Calculated properties

* ZrNi2Al5(1 0 0) surface [I4/mmm, tetragonal], 8.0 Å thick film: HSE (remark: doubtful: it includes the strain energy of another functional's geometry) surface formation energy 1.92 J/m2
* RbLi2BrCl2 [Immm, orthorhombic]: HSE average nearest-neighbor distance around Br (CN = 2) 2.584 Å
* Cd5HgO6 [C2/m, monoclinic], Zn_Cd defect (site 2 of 3), on 1 of 15 sublattice sites: HSE (remark: doubtful: the average over energy may be far from the value at the Fermi level itself, and can even change the other way) density of electronic states g(E) within roughly 0.4 eV on either side of the Fermi level 0.099 states/eV per atom
* Ti4MoC4(1 0 0) surface [I4/m, tetragonal], 6.8 Å thick film: HSE calculated band gap 0.00 eV
* Ba2CdSe2F2 [P-4m2], neutral Ba interstitial, 28-atom cell, from the pure elements: GGA-PBEsol E_form 0.22 eV
* ZrTiSe4 [P2/m, monoclinic], Rh_Ti defect, 12.5% Rh substitution: rVV10 density of electronic states g(E) within roughly 0.4 eV on either side of the Fermi level 0.238 states/eV per atom
* Mg2RuCoSb2 [C2/c], neutral Mg-on-Co antisite, 24-atom cell, from the pure elements: SOGGA (remark: doubtful: it includes the strain energy of another functional's geometry) E_form 0.55 eV
* SnPtS2Te2 [Imm2]: PET-OMat-S (machine-learned potential) isotropic shear modulus μ (Hill approximation) 18.84 GPa, polycrystalline Young's modulus (Hill) 46.73 GPa, νH 0.240, longitudinal wave speed cL in a polycrystal 2.931 km/s, isotropic aggregate VS 1.713 km/s, θD^el 187.8 K